{"formula": "As₂Pd₄SbSr", "sg": "P4/mmm", "xc": "DFT-r2SCAN", "average Sr Bader charge [e]": 1.43, "average Pd Bader charge [e]": -0.30, "average Sb Bader charge [e]": 0.50, "average As Bader charge [e]": -0.36}